Simulation summary

According to ωB97M-V//ωB97X-D3(BJ), gaseous Au(CO) (name: carbonylgold) has an Au 6s AO contribution to the ionized MO (vertical ionization) of 64 %, a C 2s AO contribution to the ionized MO (vertical ionization) of 12 %, a C 2p AO contribution to the ionized MO (vertical ionization) of 8 %, an O 2p AO contribution to the ionized MO (vertical ionization) of 5 %, a weight of the vertical-ionisation hole orbital outside the span of the occupied free-atom shells of 10 % and an rms radius of the orbital vacated by ionization without geometry relaxation of 1.9 Å.